Simulation summary

compound; symmetry; system; theory; remark; result
the reaction CO2* → CO* + O* on Mo(110) precovered with 6.2 O per nm²; -; 1.12 nm² cell; r2SCAN+rVV10//rev-vdW-DF2; not checked against measurements; reaction energy (each species adsorbed separately) -1.58 eV
single Mo adatom on Ru(0001) with 0.25 ML Au substituted into the top layer; -; -; r2SCAN+rVV10; "not checked against measurements; the slab's magnetism may be an artefact; the added element's arrangement is assumed"; "hopping diffusion barrier in the easiest direction 1.796 eV; barrier for exchange with a surface atom 2.154 eV"
diamond-cubic Ge; Fd-3m; Al on Ge's site next to interstitial O, at the measured lattice, charge -1; r²SCAN; "such values missed their lab check; one k-point can split like atoms by about 0.3 eV"; "initial-state Ge 2p binding-energy shift from the perfect crystal (one atom 2.5 Å from the defect's centre, the lower in value of 2 sorts there) -0.96 eV; initial-state Ge 2p binding-energy shift from the perfect crystal (one atom 2.5 Å from the defect's centre, the higher in value of 2 sorts there) -0.61 eV; initial-state Ge 2p binding-energy shift from the perfect crystal (mean over 2 atoms 2.9 Å from the defect's centre) -0.82 eV; initial-state Ge 2p binding-energy shift from the perfect crystal (mean over 2 atoms 3.7 Å from the defect's centre, the lower in value of 2 sorts there) -0.35 eV; initial-state Ge 2p binding-energy shift from the perfect crystal (mean over 2 atoms 3.7 Å from the defect's centre, the higher in value of 2 sorts there) -0.22 eV; initial-state Ge 2p binding-energy shift from the perfect crystal (one atom 3.9 Å from the defect's centre) -0.23 eV"
clean Co(0001); -; "reaction MoO2Cl* → MoO2* + Cl* (further dissociation; following MoO2Cl2 → MoO2Cl* + Cl*; the grafted Mo is bonded to four Co of the surface), surface cell area 0.84 nm²"; r2SCAN+rVV10; -; "Bader charge of the reacting Co atom at the transition state 0.16 e; Bader charge of the reacting Mo atom at the transition state 1.61 e; Bader charge of the reacting Cl atom at the transition state -0.58 e"
amorphous indium-zinc oxide (5:1 In:Zn); -; "O atom (bonded to 4 In; 3.24 Å from the defect) at an O vacancy holding one H (charge +1; as H on metal; the missing O was bonded to 3 In; nearest metals In at 2.1 Å, In at 2.3 Å, In at 2.5 Å, In at 3.1 Å and In at 3.2 Å)"; r²SCAN; "such values missed their lab check; a learned potential made the glass"; "quadrupole coupling C_Q of ¹⁷O 2.22 MHz; field-gradient asymmetry η 0.43"
AlF2I adsorbate on γ-phase TiAl(110) with Al termination; -; -; detailed balance with unit sticking on RPBE//rev-vdW-DF2; the same calculation in rev-vdW-DF2 missed its lab check on binding energies; "log10 of the desorption rate constant in s⁻¹ (200 °C) 1.4; log10 of the desorption rate constant in s⁻¹ (300 °C) 4.2; log10 of the desorption rate constant in s⁻¹ (400 °C) 6.1"
beta-Si3N4; P63/m, hexagonal; O in an interstitial position complexed with a substitutional Al impurity at the Si site (O_i–Al_Si), charge 0, spin 1/2, about C1 symmetry, nucleus: N with 1 O at 1.44 Å, 2 Si at 1.78 to 1.81 Å and 1 Al at 1.99 Å, 1.44 Å from the atom with the most spin; PBEsol on HSE06 geometries; -; "isotropic ¹⁴N hyperfine coupling a 1.61 MHz; axial ¹⁴N hyperfine coupling b (A∥ = a + 2b) 3.12 MHz; quadrupole coupling eQVzz/h of ¹⁴N 5.04 MHz; net spin on the atom (in its Voronoi cell) 0.049 electrons"
low-density a-InGaZnO4 model with ρ = 5.53 g·cm⁻³; -; "O atom (bonded to 2 Ga and 1 Zn; 3.97 Å from the defect) at an O vacancy (charge +2; the missing O was bonded to 2 In and 1 Ga; nearest metals In at 2.2 Å, Ga at 2.3 Å, In at 2.4 Å, In at 3.3 Å and Ga at 3.6 Å)"; r²SCAN; "not checked against measurements; a learned potential made the glass; without the cell's charged background, about 0.2 eV higher per unit of positive charge; with the core hole its sign may differ"; "initial-state O 1s binding-energy shift (relative to its element's mean in the defect-free film) 0.59 eV; initial-state O 1s binding-energy shift (relative to the same atom without the defect) -0.01 eV"
amorphous SiO2; -; one HF molecule, at one cell's lowest site, centred 2.78 Å from the nearest atom of the undisturbed glass, closest contact H to O 1.78 Å; r2SCAN+rVV10; "not checked against measurements; a learned potential made the glass"; "solution energy (from the free gas, negative if bound) -0.52 eV; zero-point correction to the solution energy 0.07 eV"
isolated neutral N–Ne atom pair; -; lowest state found, head-on (180° c.m. scattering), c.m. energies; scalar-relativistic ωB97M-V; not checked against measurements; "distance of closest approach (at 1000 eV) 0.2641 Å; distance of closest approach (at 3000 eV) 0.1447 Å"
amorphous HfO2 with 6.7 OH per nm², carrying the product of Ru(dmbd)(CO)3 → Ru(dmbd)(CO)2* + CO; -; H2 adsorbed, 1.19 nm² cell; transition-state theory on optB88-vdW//r2SCAN+rVV10; "not checked against measurements; one patch of a glass that a learned potential made; the precursor's own reaction is doubtful"; "log10 of the rate constant of molecular desorption in s⁻¹ (150 °C) 12.8; log10 of the rate constant of molecular desorption in s⁻¹ (250 °C) 12.9; log10 of the rate constant of molecular desorption in s⁻¹ (350 °C) 12.9; log10 of the rate constant of molecular desorption in s⁻¹ (450 °C) 12.8"
bare Cu(111); -; ordered monolayer of the phosphonic acid C10H6F17O3P (R-PO(OH)2 → RPO3* + H2, R = 1H,1H,2H,2H-perfluorodecyl); r2SCAN+rVV10 on rev-vdW-DF2 geometries; this kind of calculation missed its lab check; packing density with the lowest energy per molecule (out of 2.6, 3.04 and 3.64) 3.64 molecules/nm²
hexagonal Ti2AlN; P63/mmc, hexagonal; vacancy-mediated migration of Mo, Al-site substitutional–vacancy pair, vacancy also on the Al site; PBEsol on r2SCAN geometries; not checked against measurements; solute-vacancy binding energy (positive if they attract) 0.01 eV
amorphous indium-gallium oxide (3:1 In:Ga); -; "O atom (bonded to 4 In; 3.97 Å from the defect) at interstitial H (charge -1; as a hydroxyl; nearest metals In at 2.6 Å, In at 2.7 Å, In at 2.8 Å, In at 2.9 Å and In at 3.1 Å)"; LAK on r2SCAN geometries; "such values missed their lab check; a learned potential made the glass; it may ionize in a larger cell; metals trap two of the electrons, and in HSE06 such forms are almost never as stable as charge +1"; quadrupole coupling C_Q of ¹⁷O -1.77 MHz
clean α-Al2O3(0001) surface; -; "C atom (bonded to H, C and N; C-C 1.37 Å, C-N 1.37 Å) of intact adsorbed pyrrole, θ = 0.73 nm⁻²"; PBEsol ΔSCF on r2SCAN+rVV10 geometries; -; core-level C 1s binding energy (from the vacuum level of the adsorbate-free surface, calibrated to one measured line) 290.77 eV
amorphous indium-gallium oxide (2:1 In:Ga); -; "In atom (neighbours O at 2.12, 2.16, 2.16, 2.19, 2.29 and 2.39 Å; nearest metal Ga at 3.13 Å; 2.61 Å from the defect) at interstitial H (charge +1; as a hydroxyl; nearest metals In at 2.4 Å, In at 2.6 Å, In at 2.7 Å, In at 2.7 Å and Ga at 2.9 Å)"; r2SCAN ΔSCF; "not checked against measurements; a learned potential made the glass; without the cell's charged background, about 0.2 eV higher per unit of positive charge"; core-level In 3d binding-energy shift (relative to its element's mean in the defect-free film) 0.31 eV
bixbyite In2O3; Ia-3, cubic; substitutional N impurity at the O site complexed with a substitutional F impurity at the O site (N_O–F_O), charge +1, spin 1/2, about C1 symmetry, nucleus: O with 4 In at 2.11 to 2.26 Å, 2.91 Å from the atom with the most spin; r2SCAN on HSE06 geometries; -; "quadrupole coupling eQVzz/h of ¹⁷O -2.25 MHz; net spin on the atom (in its Voronoi cell) 0.041 electrons"
single F atom adsorbed on W(110); -; -; transition-state theory on PBEsol with r2SCAN+rVV10's prefactor; "the same calculation in r2SCAN+rVV10 missed its lab check on barriers; only a scale, as the barrier is under 3 kT"; "rate per path of hopping in the easiest direction (25 °C) 3.4e+11 s⁻¹; rate per path of hopping in the easiest direction (100 °C) 5.2e+11 s⁻¹; rate per path of hopping in the easiest direction (250 °C) 8.4e+11 s⁻¹; rate per path of hopping in the easiest direction (400 °C) 1.1e+12 s⁻¹"
the reaction cyclo[CH(SiI3)CHCHCHCH]* → (Cp)* + SiI3* on Si-terminated C54-TiSi2(111); -; -; harmonic transition-state theory on RPBE//rev-vdW-DF2; "a lower path, on which other bonds change too, may exist; the reactant is unbound in this method, so this means little"; "log10 of the forward rate constant in s⁻¹ (200 °C) 5.4; log10 of the forward rate constant in s⁻¹ (300 °C) 7.1; log10 of the forward rate constant in s⁻¹ (400 °C) 8.2"
amorphous 2:3:1 indium-gallium-zinc oxide; -; "In atom (bonded to 4 O; 2.96 Å from the defect) at an O vacancy (charge 0; the missing O was bonded to 2 In and 1 Ga; nearest metals In at 2.2 Å, In at 2.3 Å, Ga at 2.9 Å, In at 3.0 Å and Zn at 3.4 Å)"; LAK on r2SCAN geometries; "such values missed their lab check, which had only other elements; a learned potential made the glass; it may ionize in a larger cell"; quadrupole coupling C_Q of ¹¹⁵In -193 MHz
the gas-phase dissociation SiF2(NCO) → SiF2 + NCO; -; -; B2GP-PLYP-D3(BJ)//ωB97X-D3(BJ); not checked against measurements; bond dissociation energy at 0 K 3.13 eV
AlH(Me-amd)* → AlH* + Me-amd* over Ni(111); -; Me-amd: N,N'-dimethylacetamidinate; rev-vdW-DF2; this method puts whole depositions too far uphill; reaction energy (each species adsorbed separately) 0.28 eV
8-formula-unit anatase TiO2 supercell with 2 Ge substituted for Ti; -; stress-free C2/m structure, single quasirandom configuration, ideal anatase frame with a ≤ b, single-domain state at fixed strain and 0 K; GGA-PBEsol; the same calculation in r2SCAN+rVV10 missed its lab check; "mean static permittivity 32.1; static permittivity along a 35.3; static permittivity along b 37.8; static permittivity along c 23.1"
HI + O → OH + I (all species adsorbed on Ni-terminated δ-Ni2Si(100), indexed with b < a < c); -; -; harmonic transition-state theory on optB88-vdW//rev-vdW-DF2; the same calculation in rev-vdW-DF2 missed its lab check on barriers; "log10 of the forward rate constant in s⁻¹ (200 °C, per site at unit coverages) 11.9; log10 of the forward rate constant in s⁻¹ (300 °C, per site at unit coverages) 12.0; log10 of the forward rate constant in s⁻¹ (400 °C, per site at unit coverages) 12.0; log10 of the backward rate constant in s⁻¹ (300 °C, per site at unit coverages) 0.1"
the gas-phase reaction Li(iPr-fmd) → Li + iPr-fmd; -; iPr-fmd: N,N'-diisopropylformamidinato; a collision-limit estimate on CCSD(T)//PBE0-D3(BJ); not checked against measurements; "log10 of an upper bound on the high-pressure rate constant in s⁻¹ (200 °C) -25.2; log10 of an upper bound on the high-pressure rate constant in s⁻¹ (300 °C) -17.7; log10 of an upper bound on the high-pressure rate constant in s⁻¹ (400 °C) -12.5"
gaseous OsF3⁺; -; triplet, cation of: osmium trifluoride; B2GP-PLYP-D3(BJ)//ωB97X-D3(BJ); the singlet is spin-contaminated, so the true gap is probably about twice this; electronic energy of the singlet relative to the triplet 0.44 eV
aqueous-phase reaction of H2F3⁻ with GeH2(GeH3)-GeH3 (Ge cluster model) that breaks the Ge-Ge bond; -; 3 additional explicit water molecules, 1 M etchant, direct pathway without adduct formation; LC-ωPBE-D3(BJ)/SMD//B3LYP-D4; "this method missed its lab check; ωB97M-V's barriers for Ge and SiGe are far above those from measured etch rates"; "Gibbs energy barrier at 25 °C (largest rise from the reactants or any minimum reached first) 162.9 kJ/mol; log10 of the Eyring rate per bond in s⁻¹ (25 °C, 1 mol/L of etchant) -15.7"
one extra In atom in organosilicate glass (SiCOH) with a 1:1 methyl:Si ratio; -; defect charge +2, energetically preferred site of each cell, arithmetic mean over cells; r²SCAN; "this method missed its lab check; the glass is a bond-switching model"; distance from In to its nearest atom 2.31 Å
hafnon (HfSiO4); -; substitutional N impurity at the O site (N_O), charge +2, spin 1/2, about C1 symmetry, nucleus: N with 1 O at 1.41 Å, 1 Si at 1.84 Å and 1 Hf at 2.19 Å, part of the defect and with the most spin; HSE; a lower, rearranged state exists; net p spin on the atom (in its PAW sphere) 0.550 electrons
aqueous [TeF5]⁻; -; distorted square pyramidal, singlet; ωB97M-V/SMD//B3LYP-D4 with no outer waters; -; "HOMO energy -10.685 eV; LUMO energy (may be a diffuse state) 0.639 eV; continuum solvation energy -233.4 kJ/mol; dipole moment (about the center of mass) 5.01 D"
a free-standing (201) film of 3 cation layers cut from antipolar orthorhombic (Pbca) ZrO2; -; indexed on a 10.1 × 5.3 × 5.1 Å cell, bare; one-shot HSE06 on r2SCAN+rVV10 orbitals and geometries; not checked against measurements; energy of the crystal that it was cut from relative to the bulk monoclinic (P21/c) phase 54.5 meV per cation
gaseous SeEtF; -; name: ethylfluoroselenium; ωB97M-V//ωB97X-D3(BJ); -; "Se 4p share of the orbital emptied by vertical ionization 86 %; F 2p share of the orbital emptied by vertical ionization 8 %; root-mean-square radius of the orbital emptied by vertical ionization 1.5 Å"